First-principles data

LDA (VWN) gives RuCo (space group R-3m) (remark: not the ground state) a magnetization M of 0.14 μB/atom.
PET-OMAD-S+D3(BJ) (machine-learned potential) gives CuGaPCl (space group I212121) (-1% biaxial strain in the (100) plane) an E_strained − E_unstrained of 0.764 meV/atom and an average in-plane stress (tensile positive) of -0.640 GPa.
PET-OMat-S (machine-learned potential) predicts that Hf2ZrNbO8 (space group P-4m2) has an atomic volume of 11.2 A^3/atom.
PBE gives Y3ScMg4 (space group Im-3m) (remark: without LO-TO splitting) a highest phonon wavenumber at q = 0 (without LO–TO splitting) of 230 1/cm.
HSE06@PBE gives lutetium(III) fluoride (space group P-3m1) (at 12 GPa) a theoretical energy gap of 10.13 eV.
PBEsol predicts that ordered In0.5Al0.5N (space group P3m1) (+1.5% uniaxial strain along [0001], other dimensions held) has an E_strained − E_unstrained of 2.859 meV/atom and an axial stress under uniaxial loading (tensile positive) of 4.901 GPa.
PBE predicts that Li2SbNbO6 (space group R-3) (+2% uniaxial strain along [11-20]) (remark: doubtful: it includes the strain energy of another functional's geometry) has an E_strained − E_unstrained of -1.843 meV/atom.
RPBE predicts that ordered In0.75Al0.25N (space group P-43m) has a theoretical minimum direct band gap of 0.397 eV.